the gas-phase dissociative electron attachment e⁻ + WO2Br2 → WO2Br⁻ + Br / r2SCAN-D4//ωB97X-D3(BJ) (remark: not checked against measurements) / thermodynamic threshold energy at 0 K 1.76 eV
monoclinic HfO₂, Ru_Hf defect, charge -2, atom: Hf with 7 O at 1.97 to 2.28 Å, 3.9 Å from the defect / r2SCAN ΔSCF (remark: such values missed their lab check, which had only other elements; the frozen core may make Hf's shifts 10 to 20% too large) / Hf 4f binding energy shift with respect to the pristine bulk -0.81 eV / initial-state term of ΔE_B(Hf 4f) (defective minus perfect crystal) -0.59 eV / final-state contribution to the Hf 4f core-level shift relative to the perfect crystal -0.22 eV
(113) twin boundary of NiSi with the MnP structure / LAK + Landauer transport (remark: the same calculation in r2SCAN missed its lab check on pure metals' clean boundaries) / AR 2.21 fΩ m² / mean electron reflectivity 55.4 % / conductance per area from the Landauer formula 0.2513 ×10¹⁵ S/m²
InGaZnO4 [P2/m], Hf on In's site next to a vacancy of Zn, Ga and Zn ordered in rows, charge 0, spin 1/2, on the In site with 6 O at a mean 2.19 Å, about C1 symmetry, nucleus: Ga with 4 O at 1.84 to 1.88 Å, 2.42 Å from the atom with the most spin / PBEsol on HSE06 geometries (remark: this charge is never the stable one) / net unpaired spin inside the atomic Voronoi polyhedron -0.003 electrons
bare monoclinic ZrO2(-111), ordered monolayer of the thiol C12H10S (R-SH → RS* + H*, R = biphenyl-4-yl, H* on a surface anion), 2.25 molecules per nm², 1 per cell / optB88-vdW on rev-vdW-DF2 geometries (remark: this kind of calculation missed its lab check; such changes were mostly too negative) / ΔWF upon coating (vacuum-level offset, band bending not included) -0.52 eV
α-cristobalite SiO₂(101) surface with 4.9 single silanol groups per nm², C atom (in C9H22N3, which has no bond to the surface; bonded to 3 N) of reacted N,N'-diisopropyl-N'',N''-dimethylguanidine (turned into C9H22N3 (with H from the slab, with no bond to the surface)), adsorbed at a surface density of 0.61 × 10¹⁴ per cm² / HSE06 ΔSCF on r2SCAN+rVV10 geometries (remark: not checked against measurements; other products may be lower) / core-level C 1s binding-energy shift (relative to C bonded to 3 N in gaseous Hguan) 1.96 eV
Si–Si bond rupture in aqueous medium with H₂F₃⁻ as the etching species (silicon represented by the cluster Si(SiH₃)F₂–SiH₃), explicit solvation by 3 further H2O, 1 mol dm⁻³ etchant, by an associative mechanism / ωB97M-V/SMD//B3LYP-D4 (remark: this method missed its lab check; the change with temperature is unreliable; rough, as its top isn't a saddle) / activation free energy at 80 °C (largest rise from the reactants or any earlier minimum) 70.4 kJ/mol / log10 of the per-bond transition state theory rate in s⁻¹ at 80 °C in 1 M etchant 2.5
bilayer of α-In2Se3-type Ga2S3 (fourfold side down) sliding from AbBcA BaAcB to AbBcA CbBaC stacking, bottom-up stacking notation, uppercase anions / r2SCAN+rVV10 / lattice constant (fixed at the monolayer value) 3.593 angstrom